DFT results

freestanding (011)-oriented nonpolar Pbcn Hf0.5Zr0.5O2 thin film with a thickness of 8 cation layers, indexed on a 4.9 × 5.7 × 5.2 Å cell, Hf and Zr in alternate planes, with 2 H2O taken up on each face per 38 Å² cell | r2SCAN+rVV10 (remark: not checked against measurements; it may have no barrier to the lower form; sensitive to the arrangement of H; only metastable) | mean bond length of OH bound to 2 cations (at the face with the higher vacuum level) 2.15 Å | mean Bader charge of OH bound to 2 cations (at the face with the higher vacuum level) -0.69 e